Crystal	Case	Functional	Remark	Result
aqueous-phase Si–O bond scission in the SiO2 cluster model Si(OH)F2-OSiH3 by CH3COOH	3 further explicit waters, etchant at 1 mol/L, associative path	LC-ωPBE-D3(BJ)/SMD//B3LYP-D4	this method missed its lab check	free energy of the pre-reaction complex with respect to the isolated reactants at 25 °C 14.6 kJ/mol; relative Gibbs energy of the intermediate adduct (25 °C, separated reactants taken as zero) 40.9 kJ/mol; Gibbs energy change from the separated reactants to transition state 2 (Si–O bond scission accompanied by 2 hydrogen transfers) at 25 °C 78.5 kJ/mol; Gibbs free energy of the product complex relative to the separated reactants at 25 °C 51.4 kJ/mol
H3PO4-induced Si–H bond breaking in the silicon model cluster Si(SiH3)3–H in water	3 further explicit waters, etchant at 1 mol/L, direct path with no adduct	r²SCAN-D4/SMD//B3LYP-D4	this method missed its lab check	free energy of the pre-reaction complex with respect to the isolated reactants at 25 °C 27.5 kJ/mol; G(TS) − ΣG(isolated reactants) at 25 °C for Si–O formation and Si–H scission with transfer of 2 H 108.8 kJ/mol; Gibbs free energy of the product complex relative to the separated reactants at 25 °C -20.9 kJ/mol
Zr–O bond-breaking reaction of the ZrO2 model cluster Zr(OH)3-OZr(OH)3 with HO2⁻ (O–O bond retained) in water	3 further explicit waters, etchant at 1 mol/L, a path on which the metal first binds the new group	r²SCAN-D4/SMD//B3LYP-D4	this method missed its lab check; includes the metal's uptake of water; the metal may hold too few waters; forms with a further bridge, which can be much lower, were left out	free energy of the pre-reaction complex with respect to the isolated reactants at 25 °C -69.8 kJ/mol; Gibbs free energy at 25 °C of intermediate Int1 (after the metal binds a new ligand other than water, before bond cleavage) referenced to the infinitely separated reactants -83.8 kJ/mol; G(TS2) − G(separated reactants) for H transfer at 25 °C -84.8 kJ/mol; ΔG(separated reactants → Int2) at 25 °C, with the bond still intact and a new ligand other than water on the metal -99.2 kJ/mol; free energy of the third transition state (Zr–O bond forming, hydrogen transfer) with respect to the isolated reactants at 25 °C -78.1 kJ/mol; Gibbs energy ΔG at 25 °C of the third intermediate referenced to the separated reactants (uncleaved bond, new ligand other than water at the metal centre) -118.3 kJ/mol
cleavage of the Ge-O bond in the Ge model cluster GeH2(GeH3)-OH by aqueous H3PO4	3 further explicit waters, etchant at 1 mol/L, associative path	PBE0-D3(BJ)/SMD//B3LYP-D4	this method missed its lab check	free energy of the pre-reaction complex with respect to the isolated reactants at 25 °C 13.8 kJ/mol; G(TS1) − G(separated reactants) for Ge–O bond formation with H transfer at 25 °C 46.3 kJ/mol; relative Gibbs energy of the intermediate adduct (25 °C, separated reactants taken as zero) 13.0 kJ/mol; Gibbs free energy of the product complex relative to the separated reactants at 25 °C -5.6 kJ/mol
the aqueous cleavage of the Si-O bond of SiH2(SiH3)-OH (a cluster model of silicon) by H3PO4	3 further explicit waters, etchant at 1 mol/L, associative path	ωB97M-V/C-PCM//B3LYP-D4	this method missed its lab check	free energy of the pre-reaction complex with respect to the isolated reactants at 25 °C 18.9 kJ/mol; G(TS1) − G(separated reactants) for Si–O bond formation with H transfer at 25 °C 53.4 kJ/mol; Gibbs free energy of the product complex relative to the separated reactants at 25 °C 7.2 kJ/mol
OH⁻ attack on a WO2(OH)-OWO2OH cluster representing WO3 with W–O bond rupture in aqueous medium	no further explicit waters, etchant at 1 mol/L, hydrolysis	PBE0-D3(BJ)/SMD//B3LYP-D4	this method missed its lab check; includes the metal's uptake of water; the metal may hold too few waters; with so few waters the separated reactants lie too high, so the etchant seems too reactive; forms with a further bridge, which can be much lower, were left out	free energy of the pre-reaction complex with respect to the isolated reactants at 25 °C -150.2 kJ/mol; Gibbs free energy of activation for W–O bond cleavage at 25 °C relative to the separated reactants -127.0 kJ/mol; Gibbs free energy of the product complex relative to the separated reactants at 25 °C -134.4 kJ/mol
aqueous Si-O scission with the HF/H3O⁺ pair as the etchant (Si(OSiH3)(OH)2-OH cluster for SiO2)	3 further explicit waters, etchant at 1 mol/L, its parts already together, associative path	LC-ωPBE-D3(BJ)/SMD//B3LYP-D4	this method missed its lab check	free energy of the pre-reaction complex with respect to the isolated reactants at 25 °C 30.3 kJ/mol; G(TS1) − ΣG(isolated reactants) at 25 °C (Si–F bond formation and 3 H transfers) 69.5 kJ/mol; relative Gibbs energy of the intermediate adduct (25 °C, separated reactants taken as zero) 22.1 kJ/mol; Gibbs free energy of TS2 (Si–O bond cleavage) relative to the separated reactants at 25 °C 32.9 kJ/mol; Gibbs free energy of the product complex relative to the separated reactants at 25 °C -2.9 kJ/mol
ethylenediamine-promoted aqueous Si-Si hydrolysis in Si(SiH3)(OH)2-SiH3 (Si cluster model)	3 further explicit waters, etchant at 1 mol/L, associative path	r²SCAN-D4/SMD//B3LYP-D4	this method missed its lab check	free energy of the pre-reaction complex with respect to the isolated reactants at 25 °C -11.0 kJ/mol; G(TS1) − ΣG(isolated reactants) at 25 °C (Si–O bond formation and 2 H transfers) 41.1 kJ/mol; relative free energy ΔG of the adduct IM1 at 25 °C (separated reactants taken as zero) 20.7 kJ/mol; Gibbs free energy of TS2 (Si–Si bond cleavage) relative to the separated reactants at 25 °C 26.9 kJ/mol; Gibbs free energy of the second intermediate (bond cleaved, new group on the central atom) relative to the separated reactants at 25 °C -8.3 kJ/mol; relative Gibbs energy of the third transition state (hydrogen transfer, 25 °C, separated reactants = 0) -11.0 kJ/mol
aqueous-phase hydrolysis of the Y-O linkage by H3O⁺ in the YCl2(H2O)-OY(OH)2(H2O) cluster representing Y2O3	3 further explicit waters, etchant at 1 mol/L, hydrolysis	r²SCAN-D4/SMD//B3LYP-D4	this method missed its lab check; includes the metal's uptake of water; the metal may hold too few waters; forms with a further bridge, which can be much lower, were left out	free energy of the pre-reaction complex with respect to the isolated reactants at 25 °C -150.3 kJ/mol; Gibbs free energy of activation for Y–O bond cleavage at 25 °C relative to the separated reactants -100.0 kJ/mol; Gibbs free energy of the product complex relative to the separated reactants at 25 °C -101.2 kJ/mol
aqueous Si(OSiH3)2(OH)-OSiH3 + H2O2 reaction (Si–O cleaved, etchant O–O bond preserved, SiO2 cluster model)	3 further explicit waters, etchant at 1 mol/L, associative path	LC-ωPBE-D3(BJ)/SMD//B3LYP-D4	this method missed its lab check	free energy of the pre-reaction complex with respect to the isolated reactants at 25 °C 27.0 kJ/mol; relative free energy ΔG of the adduct IM1 at 25 °C (separated reactants taken as zero) 73.8 kJ/mol; G(TS2) − G(separated reactants) for H transfer at 25 °C 84.2 kJ/mol; second-intermediate free energy referenced to the free reactants (adduct, 25 °C) 86.5 kJ/mol; ΔG(TS3, Si–O cleavage) vs. separated reactants at 25 °C 92.3 kJ/mol; Gibbs free energy of the product complex relative to the separated reactants at 25 °C 50.6 kJ/mol
the aqueous oxidation of the Si-Si bond of SiH(SiH3)2-SiH3 (a cluster model of silicon) by Cl2	3 further explicit waters, etchant at 1 mol/L, one-step oxidation	LC-ωPBE-D3(BJ)/SMD//B3LYP-D4	this method missed its lab check	free energy of the pre-reaction complex with respect to the isolated reactants at 25 °C 27.9 kJ/mol; Gibbs energy of the transition state relative to the separated reactants (Si-Cl forms, Si-O forms, Si-Si breaks, Cl-Cl breaks and H transfer, 25 °C) 112.3 kJ/mol; Gibbs free energy of the product complex relative to the separated reactants at 25 °C -351.0 kJ/mol
aqueous oxidation of the Si-Si bond of SiH2(OH)-SiH2PH2 (a cluster model of phosphorus-doped silicon) by HO2⁻	3 further explicit waters, etchant at 1 mol/L, multistep oxidation	LC-ωPBE-D3(BJ)/SMD//B3LYP-D4	this method missed its lab check	free energy of the pre-reaction complex with respect to the isolated reactants at 25 °C -13.3 kJ/mol; activation free energy from the separated reactants to the first transition state (Si–O bond formation) at 25 °C 24.5 kJ/mol; relative Gibbs energy of the intermediate adduct (25 °C, separated reactants taken as zero) 1.3 kJ/mol; second transition-state free energy at 25 °C for silicon–oxygen bond formation with hydrogen transfer and cleavage of the Si–Si and O–O bonds, referenced to infinitely separated reactants 35.5 kJ/mol; Gibbs free energy of the product complex relative to the separated reactants at 25 °C -531.4 kJ/mol
aqueous oxidation of the Si-Si bond of Si(SiH3)(PH2)(OH)-SiH3 (a cluster model of silicon with phosphorus) by H2O2	3 further explicit waters, etchant at 1 mol/L, multistep oxidation	LC-ωPBE-D3(BJ)/SMD//B3LYP-D4	this method missed its lab check	free energy of the pre-reaction complex with respect to the isolated reactants at 25 °C 27.5 kJ/mol; G(TS1) − ΣG(isolated reactants) at 25 °C (Si–O bond formation and 2 H transfers) 114.0 kJ/mol; relative Gibbs energy of the intermediate adduct (25 °C, separated reactants taken as zero) 89.1 kJ/mol; Gibbs free energy of TS2 (Si–O bond formation, Si–Si and O–O bond cleavage, 2 H transfers) relative to the separated reactants at 25 °C 107.6 kJ/mol; Gibbs free energy of the product complex relative to the separated reactants at 25 °C -499.9 kJ/mol
Si(OH)2F-OSiH3 + NH2OH(aq) (Si–O cleavage, attack via the etchant's O, SiO2 cluster model)	3 further explicit waters, etchant at 1 mol/L, associative path	DLPNO-CCSD(T)/CBS//B3LYP-D4 plus ωB97M-V/SMD solvation	this method missed its lab check	free energy of the pre-reaction complex with respect to the isolated reactants at 25 °C 23.0 kJ/mol; activation free energy from the separated reactants to the first transition state (Si–O bond formation) at 25 °C 44.7 kJ/mol; relative free energy ΔG of the adduct IM1 at 25 °C (separated reactants taken as zero) 18.7 kJ/mol; G(TS2) − G(separated reactants) for H transfer at 25 °C 80.0 kJ/mol; second-intermediate free energy referenced to the free reactants (adduct, 25 °C) 75.3 kJ/mol; ΔG(TS3, Si–O cleavage) vs. separated reactants at 25 °C 81.7 kJ/mol
aqueous-phase hydrolysis of the Ga-As linkage by water in the Ga(OH)2(H2O)-AsH2 cluster representing GaAs	6 further explicit waters, in pure water, hydrolysis	PBE0-D3(BJ)/SMD//B3LYP-D4	this method missed its lab check; includes the metal's uptake of water; the metal may hold too few waters	free energy of the pre-reaction complex with respect to the isolated reactants at 25 °C -18.9 kJ/mol; Gibbs free energy of the first transition state (H transfer) relative to the separated reactants at 25 °C 50.8 kJ/mol; ΔG(separated reactants → intermediate) at 25 °C (bond intact, no new groups on the metal other than aqua ligands) 14.8 kJ/mol; Gibbs free energy of the product complex relative to the separated reactants at 25 °C -7.3 kJ/mol
wet-etch step in which aqueous H3O⁺ hydrolyzes the Si-C bond of a Si(OH)3-CH2CH2SiH3 cluster representing SiC or SiCO	3 further explicit waters, etchant at 1 mol/L, dissociative path	PBE0-D3(BJ)/SMD//B3LYP-D4	this method missed its lab check; probably too high, as the hydronium must stay beside the bond	free energy of the pre-reaction complex with respect to the isolated reactants at 25 °C 19.2 kJ/mol; Gibbs energy of the first transition state relative to the separated reactants (Si-C breaks and 2 H transfers, 25 °C) 181.5 kJ/mol; free-energy change at 25 °C from the separated reactants to the intermediate with the bond broken and the site left vacant 98.7 kJ/mol; Gibbs free energy of the product complex relative to the separated reactants at 25 °C -55.8 kJ/mol
wet-chemical oxidation of the silicon–germanium bond in SiH2F–GeH3 (SiGe cluster model) by aqueous peracetic acid	3 further explicit waters, etchant at 1 mol/L, multistep oxidation	ωB97M-V/SMD//B3LYP-D4	this method missed its lab check	free energy of the pre-reaction complex with respect to the isolated reactants at 25 °C 23.3 kJ/mol; relative Gibbs energy of the intermediate adduct (25 °C, separated reactants taken as zero) 38.4 kJ/mol; Gibbs energy of the second transition state relative to the separated reactants (Si-O forms, Ge-O forms, Si-Ge breaks and O-O breaks, 25 °C) 73.2 kJ/mol; Gibbs free energy of the product complex relative to the separated reactants at 25 °C -448.3 kJ/mol
OH⁻ attack on a GaCl2(H2O)-NH2 cluster representing GaN with Ga–N bond rupture in aqueous medium	3 further explicit waters, etchant at 1 mol/L, hydrolysis	ωB97M-V/C-PCM//B3LYP-D4	this method missed its lab check; includes the metal's uptake of water; the metal may hold too few waters	free energy of the pre-reaction complex with respect to the isolated reactants at 25 °C -46.9 kJ/mol; Gibbs free energy of activation for Ga–N bond cleavage at 25 °C relative to the separated reactants -20.4 kJ/mol; Gibbs free energy of the product complex relative to the separated reactants at 25 °C -36.6 kJ/mol
aqueous B(OH)2-OSi(OH)3 + H2O reaction (B-O cleavage, borosilicate glass cluster model)	3 further explicit waters, in pure water, associative path	LC-ωPBE-D3(BJ)/SMD//B3LYP-D4	this method missed its lab check	free energy of the pre-reaction complex with respect to the isolated reactants at 25 °C 9.9 kJ/mol; activation free energy from the separated reactants to the first transition state (B–O bond formation) at 25 °C 43.6 kJ/mol; relative free energy ΔG of the adduct IM1 at 25 °C (separated reactants taken as zero) 30.2 kJ/mol; G(TS2) − G(separated reactants) for H transfer at 25 °C 40.7 kJ/mol; second-intermediate free energy referenced to the free reactants (adduct, 25 °C) 39.4 kJ/mol; relative Gibbs energy of TS3 (B-O scission and H transfer, 25 °C, separated reactants = 0) 50.3 kJ/mol
aqueous cleavage of the Si-Si bond of Si(NH2)3-SiH3 (a cluster model of silicon-rich nitride) by HF	3 further explicit waters, etchant at 1 mol/L, associative path	r²SCAN-D4/SMD//B3LYP-D4	this method missed its lab check	free energy of the pre-reaction complex with respect to the isolated reactants at 25 °C -2.0 kJ/mol; activation free energy from the separated reactants to the first transition state (Si–O bond formation) at 25 °C 21.1 kJ/mol; relative free energy ΔG of the adduct IM1 at 25 °C (separated reactants taken as zero) -8.8 kJ/mol; ΔG(TS2, 2 H transfers) vs. separated reactants at 25 °C 3.7 kJ/mol; second-intermediate free energy referenced to the free reactants (adduct, 25 °C) -13.2 kJ/mol; Gibbs energy ΔG of transition state 3 (involving 2 hydrogen transfers) at 25 °C referenced to the reactants at infinite separation -11.9 kJ/mol
the aqueous cleavage of the Si-Si bond of SiH2F-SiH3 (a cluster model of silicon) by HF2⁻	3 further explicit waters, etchant at 1 mol/L, associative path	r²SCAN-D4/SMD//B3LYP-D4	this method missed its lab check	free energy of the pre-reaction complex with respect to the isolated reactants at 25 °C 24.1 kJ/mol; relative free energy ΔG of the adduct IM1 at 25 °C (separated reactants taken as zero) 8.3 kJ/mol; Gibbs free energy of TS2 (Si–Si bond cleavage) relative to the separated reactants at 25 °C 65.3 kJ/mol; Gibbs free energy of the second intermediate (bond cleaved, new group on the central atom) relative to the separated reactants at 25 °C 55.7 kJ/mol; ΔG(INT3) vs. separated reactants (bond broken, new group on the center, 25 °C) 39.0 kJ/mol; Gibbs free energy of the product complex relative to the separated reactants at 25 °C -111.9 kJ/mol
aqueous cleavage of the Si-C bond of SiF-CH2 at a corner of the cage Si4(CH2)6, whose other corners bear H (a cluster model of SiC) by F⁻	3 further explicit waters, etchant at 1 mol/L, associative path	ωB97M-V/SMD//B3LYP-D4	this method missed its lab check	free energy of the pre-reaction complex with respect to the isolated reactants at 25 °C 35.8 kJ/mol; activation free energy from the separated reactants to the first transition state (Si–F bond formation) at 25 °C 95.0 kJ/mol; relative Gibbs energy of the intermediate adduct (25 °C, separated reactants taken as zero) 90.5 kJ/mol; ΔG‡ of TS2 for Si–C cleavage with 2 H transfers at 25 °C, measured from the separated reactants 164.7 kJ/mol; Gibbs free energy of the product complex relative to the separated reactants at 25 °C -28.7 kJ/mol
cleavage of the Sn-N bond by aqueous F⁻ in the Sn(OH)3-NHSn(OH)3 cluster model of an oxidized Sn nitride surface	3 further explicit waters, etchant at 1 mol/L, a path on which the metal first binds the new group	r²SCAN-D4/SMD//B3LYP-D4	this method missed its lab check; includes the metal's uptake of water; the metal may hold too few waters; forms with a further bridge, which can be much lower, were left out	free energy of the pre-reaction complex with respect to the isolated reactants at 25 °C -106.3 kJ/mol; activation free energy from the separated reactants to the first transition state (Sn–F bond formation) at 25 °C -89.4 kJ/mol; free energy at 25 °C of the intermediate with the bond unbroken and a new non-aqua ligand on the metal centre, relative to the isolated reactants -146.1 kJ/mol; Gibbs free energy of TS2 (Sn–N bond cleavage) relative to the separated reactants at 25 °C -70.2 kJ/mol; Gibbs free energy of the product complex relative to the separated reactants at 25 °C -139.4 kJ/mol
the aqueous cleavage of the Y-O bond of Y(OH)2(H2O)-OSi(OH)3 (a cluster model of a silicate of Y) by F⁻	3 further explicit waters, etchant at 1 mol/L, a path on which the metal first binds the new group	LC-ωPBE-D3(BJ)/SMD//B3LYP-D4	this method missed its lab check; includes the metal's uptake of water; the metal may hold too few waters; forms with a further bridge, which can be much lower, were left out	free energy of the pre-reaction complex with respect to the isolated reactants at 25 °C -29.2 kJ/mol; activation free energy from the separated reactants to the first transition state (Y–F bond formation) at 25 °C -0.6 kJ/mol; Gibbs free energy at 25 °C of intermediate Int1 (after the metal binds a new ligand other than water, before bond cleavage) referenced to the infinitely separated reactants -45.4 kJ/mol; ΔG(TS2, 2 H transfers) vs. separated reactants at 25 °C -25.2 kJ/mol; ΔG(separated reactants → Int2) at 25 °C, with the bond still intact and a new ligand other than water on the metal -23.6 kJ/mol; Gibbs free energy of the product complex relative to the separated reactants at 25 °C -9.3 kJ/mol
aqueous-phase hydrolysis of the Si-O linkage by H3O⁺ in the Si(OH)2F-OSiH3 cluster representing SiO2	2 further explicit waters, etchant at 1 mol/L, associative path	LC-ωPBE-D3(BJ)/SMD//B3LYP-D4	this method missed its lab check; probably too high, as the hydronium must stay beside the bond	free energy of the pre-reaction complex with respect to the isolated reactants at 25 °C 22.8 kJ/mol; G(TS1) − G(separated reactants) for Si–O bond formation with H transfer at 25 °C 81.8 kJ/mol; relative free energy ΔG of the adduct IM1 at 25 °C (separated reactants taken as zero) 74.9 kJ/mol; second-intermediate free energy referenced to the free reactants (adduct, 25 °C) 76.5 kJ/mol; ΔG(TS3, Si–O cleavage) vs. separated reactants at 25 °C 79.9 kJ/mol; Gibbs free energy of the product complex relative to the separated reactants at 25 °C 49.9 kJ/mol
acid-assisted hydrolytic rupture of the Si–Cl bond in Si(SiH3)3–Cl (a cluster mimicking halogen-etched silicon) by the H3O⁺ ion in aqueous media	3 further explicit waters, etchant at 1 mol/L, associative path	r²SCAN-D4/SMD//B3LYP-D4	this method missed its lab check; probably too high, as the hydronium must stay beside the bond	free energy of the pre-reaction complex with respect to the isolated reactants at 25 °C 34.6 kJ/mol; relative Gibbs energy of the intermediate adduct (25 °C, separated reactants taken as zero) 65.1 kJ/mol; ΔG‡ of the second TS (Si–Cl scission with H transfer, 25 °C) measured from the separated reactants 75.0 kJ/mol; Gibbs free energy of the product complex relative to the separated reactants at 25 °C 52.8 kJ/mol
cleavage of the Si-N bond in Si(NHSiH3)3-NH2 (Si3N4 cluster model) by aqueous HF in the presence of H3PO4	3 further explicit waters, etchant at 1 mol/L, its parts already together, associative path	r²SCAN-D4/SMD//B3LYP-D4	this method missed its lab check	free energy of the pre-reaction complex with respect to the isolated reactants at 25 °C -14.9 kJ/mol; activation free energy from the separated reactants to the first transition state (Si–O bond formation) at 25 °C 11.2 kJ/mol; relative free energy ΔG of the adduct IM1 at 25 °C (separated reactants taken as zero) -12.9 kJ/mol; G(TS2) − G(separated reactants) for H transfer at 25 °C -10.9 kJ/mol; second-intermediate free energy referenced to the free reactants (adduct, 25 °C) -30.5 kJ/mol; Gibbs free energy of the third transition state (Si–F bond formation with 2 H transfers) relative to the separated reactants at 25 °C 7.2 kJ/mol
F⁻ attack on a Si(SiH3)2(OH)-GeH3 cluster representing SiGe with Si–Ge bond rupture in aqueous medium	3 further explicit waters, etchant at 1 mol/L, associative path	r²SCAN-D4/SMD//B3LYP-D4	this method missed its lab check	free energy of the pre-reaction complex with respect to the isolated reactants at 25 °C 11.1 kJ/mol; activation free energy from the separated reactants to the first transition state (Si–F bond formation) at 25 °C 46.4 kJ/mol; relative free energy ΔG of the adduct IM1 at 25 °C (separated reactants taken as zero) 24.8 kJ/mol; Gibbs free energy of the second intermediate (bond cleaved, new group on the central atom) relative to the separated reactants at 25 °C 25.5 kJ/mol; relative Gibbs energy of the third transition state (hydrogen transfer, 25 °C, separated reactants = 0) 33.0 kJ/mol; Gibbs free energy of the product complex relative to the separated reactants at 25 °C -41.0 kJ/mol
aqueous Si(SiH3)F2-H + OH⁻ reaction (Si-H cleavage, Si cluster model)	3 further explicit waters, etchant at 1 mol/L, associative path	DLPNO-CCSD(T)/CBS//B3LYP-D4 plus ωB97M-V/SMD solvation	this method missed its lab check	free energy of the pre-reaction complex with respect to the isolated reactants at 25 °C 37.0 kJ/mol; relative Gibbs energy of the intermediate adduct (25 °C, separated reactants taken as zero) -50.8 kJ/mol; free energy of the second transition state (Si–H bond breaking with 3 hydrogen transfers) with respect to the isolated reactants at 25 °C 29.4 kJ/mol; Gibbs free energy of the product complex relative to the separated reactants at 25 °C -142.1 kJ/mol
hydrolysis of the Si-H bond of SiH(GeH3)F-H (SiGe cluster model) in water	3 further explicit waters, in pure water, associative path	ωB97M-V/C-PCM//B3LYP-D4	this method missed its lab check	free energy of the pre-reaction complex with respect to the isolated reactants at 25 °C 20.8 kJ/mol; G(TS1) − ΣG(isolated reactants) at 25 °C (Si–O bond formation and 2 H transfers) 76.2 kJ/mol; relative Gibbs energy of the intermediate adduct (25 °C, separated reactants taken as zero) 74.0 kJ/mol; Gibbs free energy ΔG at 25 °C of the second transition state, in which the Si–H bond breaks and hydrogen is transferred, referenced to infinitely separated reactants 81.7 kJ/mol; Gibbs free energy of the product complex relative to the separated reactants at 25 °C -60.6 kJ/mol
the aqueous cleavage of the Si-Ge bond of SiH(GeH3)(OH)-GeH3 (a cluster model of SiGe) by HF	3 further explicit waters, etchant at 1 mol/L, associative path	ωB97M-V/C-PCM//B3LYP-D4	this method missed its lab check	free energy of the pre-reaction complex with respect to the isolated reactants at 25 °C 26.4 kJ/mol; G(TS1) − ΣG(isolated reactants) at 25 °C (Si–F bond formation and 2 H transfers) 61.4 kJ/mol; relative free energy ΔG of the adduct IM1 at 25 °C (separated reactants taken as zero) 63.1 kJ/mol; Gibbs free energy of TS2 (Si–Ge bond cleavage) relative to the separated reactants at 25 °C 79.8 kJ/mol; Gibbs free energy of the second intermediate (bond cleaved, new group on the central atom) relative to the separated reactants at 25 °C 60.1 kJ/mol; Gibbs free energy of the product complex relative to the separated reactants at 25 °C -77.9 kJ/mol
the aqueous cleavage of the Si-N bond of Si(OH)3-NHSiH3 (a cluster model of silicon nitride) by H2O2 (keeping its O-O bond)	3 further explicit waters, etchant at 1 mol/L, associative path	ωB97M-V/SMD//B3LYP-D4	this method missed its lab check	free energy of the pre-reaction complex with respect to the isolated reactants at 25 °C 18.1 kJ/mol; relative free energy ΔG of the adduct IM1 at 25 °C (separated reactants taken as zero) 90.4 kJ/mol; second-intermediate free energy referenced to the free reactants (adduct, 25 °C) 23.3 kJ/mol; ΔG(TS3, Si–N cleavage) vs. separated reactants at 25 °C 36.7 kJ/mol; Gibbs free energy of the product complex relative to the separated reactants at 25 °C 3.1 kJ/mol